First-principles data

Within DFT-PBE, Fe5Rh4Ni intermetallic [P4/m] is found to have a volume of 13.2 Å³ per atom.

BiPF10 [P-1] (+1% biaxial strain in the (010) plane) was studied in PBE+D3(BJ), where its strain energy equals 0.066 meV/atom and its half-trace of the in-plane stress tensor (compression negative) equals 0.156 GPa.